DFT results

compound, case, theory, remark, stable charge state at the VBM of amorphous ZrO2 [e], stable charge state at the CBM of amorphous ZrO2 [e]
near-interface oxygen vacancy in a-ZrO2/a-Al2O3, "interface 2, depth 4.1 Å into a-ZrO2, 3 zirconium neighbors", TASK, one site in one model; shallow levels aren't counted; a lower structure may be missing, 2, 0.00